Task: estimate the r2SCAN result for an O atom (neighbours Ga at 1.78 Å (which has 4 O), In at 2.06 Å (5 O); 2.62 Å from the defect) at interstitial H (charge -1; as H on metal; nearest metals In at 1.8 Å, In at 1.9 Å, Ga at 2.7 Å, Ga at 3.2 Å and In at 3.4 Å) in amorphous indium gallium zinc oxide with an atomic ratio of In:Ga:Zn = 2:2:1 (remark: such values missed their lab check; a learned potential made the glass; usually not the lowest form at this charge).
Answer: quadrupole coupling C_Q of ¹⁷O 4.59 MHz and field-gradient asymmetry η 0.60

Task: estimate the r2SCAN result for an O atom (bonded to 4 In; 3.13 Å from the defect) at an O vacancy holding two H (charge 0; as two H on metals; the missing O was bonded to 4 In; nearest metals In at 2.0 Å, In at 2.1 Å, In at 2.9 Å, In at 3.2 Å and In at 3.6 Å) in non-crystalline In<sub>2</sub>O<sub>3</sub> (remark: such values missed their lab check; a learned potential made the glass; the structure isn't a minimum in HSE06; the sign means little, as η is near 1).
Answer: quadrupole coupling C_Q of ¹⁷O -2.20 MHz and field-gradient asymmetry η 0.90

Q: What does r2SCAN give for an O atom (bonded to 1 In and 2 Ga at 1.89 to 2.05 Å) in a-InGaO (In:Ga = 1:2) (quenched sample no. 2, free of defects) (remark: such values missed their lab check; a learned potential made the glass)?
A: The quadrupole coupling C_Q of ¹⁷O is 4.91 MHz and the field-gradient asymmetry η is 0.16.

Q: What does LAK on r2SCAN geometries give for an O atom (bonded to 1 In, 2 Ga and 1 Zn; to 1 In and 2 Ga without the defect; 3.90 Å from the defect) at an O vacancy (charge +2; the missing O was bonded to 2 In and 1 Zn; nearest metals In at 2.2 Å, Zn at 2.3 Å, In at 2.4 Å, Ga at 3.2 Å and In at 3.5 Å) in a-InGaZnO<sub>4</sub> at a low density of 4.75 g/cm³ (remark: such values missed their lab check; a learned potential made the glass; includes a lasting rearrangement of the glass)?
A: The quadrupole coupling C_Q of ¹⁷O is 4.44 MHz.

Task: estimate the HSE06 on r2SCAN geometries result for an O atom (bonded to 1 Ga and 2 Zn; 1.92 Å from the defect) at an O vacancy (charge +2; the missing O was bonded to 1 Ga and 3 Zn; nearest metals Zn at 2.1 Å, Zn at 2.4 Å, Ga at 2.5 Å, Ga at 2.9 Å and Zn at 3.2 Å) in amorphous indium gallium zinc oxide with an atomic ratio of In:Ga:Zn = 1:3:6 (remark: such values missed their lab check; a learned potential made the glass; the structure isn't a minimum in HSE06; includes a lasting rearrangement of the glass).
Answer: quadrupole coupling C_Q of ¹⁷O 5.28 MHz

Task: estimate the LAK on r2SCAN geometries result for an O atom (bonded to 3 Ga; 2.96 Å from the defect) at an O vacancy (charge 0; the missing O was bonded to 1 In and 2 Ga; nearest metals Ga at 1.3 Å, Ga at 1.6 Å, In at 2.2 Å, In at 3.4 Å and Ga at 3.4 Å) in amorphous indium gallium zinc oxide with an atomic ratio of In:Ga:Zn = 1:4:1 (remark: such values missed their lab check; a learned potential made the glass).
Answer: quadrupole coupling C_Q of ¹⁷O 5.59 MHz

Q: What does HSE06 on r2SCAN geometries give for an O atom (bonded to 3 In; 1.88 Å from the defect) at interstitial H (charge -1; as a hydroxyl; nearest metals In at 2.5 Å, Zn at 2.6 Å, Ga at 2.6 Å, In at 2.6 Å and In at 3.0 Å) in amorphous indium gallium zinc oxide with an atomic ratio of In:Ga:Zn = 2:1:1 (remark: such values missed their lab check; a learned potential made the glass; it may ionize in a larger cell; metals trap two of the electrons, and in HSE06 such forms are almost never as stable as charge +1; includes a lasting rearrangement of the glass)?
A: The quadrupole coupling C_Q of ¹⁷O is 5.04 MHz.

Q: What does HSE06 on r2SCAN geometries give for an O atom (bonded to 3 Ga; 3.34 Å from the defect) at an O vacancy (charge 0; the missing O was bonded to 1 In, 2 Ga and 1 Zn; nearest metals Ga at 1.6 Å, In at 1.7 Å, Ga at 2.5 Å, Zn at 2.6 Å and In at 3.8 Å) in amorphous indium gallium zinc oxide with an atomic ratio of In:Ga:Zn = 1:2:1 (remark: such values missed their lab check; a learned potential made the glass)?
A: The quadrupole coupling C_Q of ¹⁷O is 5.64 MHz.

Q: What does LAK on r2SCAN geometries give for an O atom (bonded to 1 In and 3 Zn at 1.93 to 2.22 Å) in a-InZnO (In:Zn = 1:2) (quenched sample no. 1, free of defects) (remark: such values missed their lab check; a learned potential made the glass)?
A: The quadrupole coupling C_Q of ¹⁷O is 1.83 MHz.

Q: What does LAK on r2SCAN geometries give for an O atom (bonded to 3 In and 1 Zn; 3.61 Å from the defect) at an O vacancy holding two H (charge 0; as two H on metals; the missing O was bonded to 2 In and 1 Zn; nearest metals Zn at 1.9 Å, In at 2.0 Å, In at 2.1 Å, In at 3.1 Å and In at 3.4 Å) in a-InZnO (In:Zn = 1:1) (remark: such values missed their lab check; a learned potential made the glass; includes a lasting rearrangement of the glass)?
A: The quadrupole coupling C_Q of ¹⁷O is 1.62 MHz.

Task: estimate the LAK on r2SCAN geometries result for an O atom (bonded to 3 In and 1 Zn; 2.66 Å from the defect) at an O vacancy (charge +2; the missing O was bonded to 2 In and 2 Zn; nearest metals In at 2.4 Å, Zn at 2.5 Å, Zn at 2.5 Å, In at 2.7 Å and Zn at 3.0 Å) in amorphous indium gallium zinc oxide with an atomic ratio of In:Ga:Zn = 5:1:3 (remark: such values missed their lab check; a learned potential made the glass).
Answer: quadrupole coupling C_Q of ¹⁷O -2.45 MHz

Task: estimate the r2SCAN result for an O atom (bonded to 1 Ga and 3 Zn at 1.87 to 2.14 Å) in amorphous In-Ga-Zn oxide (In:Ga:Zn = 5:1:6) (defect-free, quenched sample 3) (remark: such values missed their lab check; a learned potential made the glass; the sign means little, as η is near 1).
Answer: quadrupole coupling C_Q of ¹⁷O 4.50 MHz and field-gradient asymmetry η 0.96

Q: What does r2SCAN give for an O atom (bonded to 2 In, 1 Ga and 1 Zn; 3.37 Å from the defect) at interstitial H (charge -1; as a hydroxyl; nearest metals In at 2.4 Å, Zn at 2.6 Å, In at 2.8 Å, In at 2.8 Å and In at 3.1 Å) in amorphous indium gallium zinc oxide with an atomic ratio of In:Ga:Zn = 4:1:1 (remark: such values missed their lab check; a learned potential made the glass; metals trap two of the electrons, and in HSE06 such forms are almost never as stable as charge +1; includes a lasting rearrangement of the glass)?
A: The quadrupole coupling C_Q of ¹⁷O is 2.80 MHz and the field-gradient asymmetry η is 0.62.

Q: What does LAK on r2SCAN geometries give for an O atom (bonded to 1 In and 2 Ga; 3.86 Å from the defect) at interstitial H (charge +1; as a hydroxyl; nearest metals Ga at 2.3 Å, Zn at 2.4 Å, Zn at 2.7 Å, Zn at 2.7 Å and Ga at 3.2 Å) in amorphous In-Ga-Zn oxide (In:Ga:Zn = 1:3:2) (remark: such values missed their lab check; a learned potential made the glass)?
A: The quadrupole coupling C_Q of ¹⁷O is -2.59 MHz.

Q: What does r2SCAN give for an O atom (bonded to 2 In and 1 Ga at 1.84 to 2.11 Å) in a-InGaO (In:Ga = 3:1) (quenched sample no. 4, free of defects) (remark: such values missed their lab check; a learned potential made the glass)?
A: The quadrupole coupling C_Q of ¹⁷O is 4.64 MHz and the field-gradient asymmetry η is 0.27.

Task: estimate the HSE06 on r2SCAN geometries result for an O atom (bonded to 3 In and 1 Ga; 3.18 Å from the defect) at interstitial H (charge -1; as H on metal; nearest metals In at 1.8 Å, Ga at 2.1 Å, In at 2.3 Å, Ga at 3.3 Å and In at 3.4 Å) in a-InGaO (In:Ga = 1:1) (remark: such values missed their lab check; a learned potential made the glass; usually not the lowest form at this charge).
Answer: quadrupole coupling C_Q of ¹⁷O 2.70 MHz